DFT results

Compound & Symmetry & Case & Theory & Remark & Result \\
\hline
a perfect crystal of fcc Cu & - & pulled normal to (114) at 0 K with the lateral lattice held and no shear, in its smallest cell, which allows no slip & r²SCAN & not checked against measurements & σ$_{ideal}$ (peak normal tensile stress) 23.9 GPa \\
the reaction AlH(CH3)2Cl* → AlH(CH3)Cl* + CH3* on Al/Ru-terminated RuAl(110) & - & - & optB88-vdW//rev-vdW-DF2 & this method puts whole depositions too far uphill & reaction energy for separately adsorbed reactants and products -0.71 eV \\
TaTiN$_{2}$ & I4$_{1}$/amd & $\mathrm{Mg_{Ti}}$, alloy with an ordered atomic arrangement & r²SCAN & - & Bader charge on Mg 1.73 e; magnetic moment on the Mg atom 0 μ_B; V$_{rel}$ 0.7 Å³; shortest magnesium-nitrogen distance 2.13 angstrom \\
fluorite calcium difluoride & - & $\mathrm{Y_{Ca}}$–$\mathrm{V_{F}}$, charge-state-specific ground-state geometry & HSE06 & not checked against measurements & V$_{rel}$ (q = 0) 2.8 Å³; rate of change of formation energy with (001) in-plane biaxial tensile strain at charge 0 -22 meV/%; strain sensitivity of the defect formation energy under [110] uniaxial tensile stress, signed minimum over orientations (q = 0) -10 meV/%; rate of change of the formation energy with uniaxial-stress tensile strain along [110], q = 0, highest value over orientations -2 meV/% \\